AlCr3O6 (R-3) | r²SCAN | mass density 4.81 g/cm³ | cohesive energy 5.64 eV atom⁻¹